{"formula": "cubic boron antimonide", "xc": "HSE06 with spin-orbit coupling", "ΔEg (smallest vertical gap minus band gap, HSE06 with SOC) [eV]": 2.04, "decrease in the HSE06 bandgap on including SOC [eV]": 0.11}
{"formula": "ottemannite tin sesquisulfide", "xc": "HSE06 with spin-orbit coupling", "ΔEg (smallest vertical gap minus band gap, HSE06 with SOC) [eV]": 0.07, "decrease in the HSE06 bandgap on including SOC [eV]": 0.01}
{"formula": "CuGaAl2As2S2", "sg": "P-4m2, #115", "xc": "HSE06 with spin-orbit coupling", "ΔEg (smallest vertical gap minus band gap, HSE06 with SOC) [eV]": 0.00, "decrease in the HSE06 bandgap on including SOC [eV]": 0.05}
{"formula": "PbO2", "sg": "P4/nmm", "xc": "HSE06 with spin-orbit coupling", "ΔEg (smallest vertical gap minus band gap, HSE06 with SOC) [eV]": 0.00, "decrease in the HSE06 bandgap on including SOC [eV]": 0.01}